{"formula": "monoclinic VNbTi2O8", "sg": "Cm", "xc": "PBE+U", "maximum local spin moment [Bohr magnetons]": 1.144}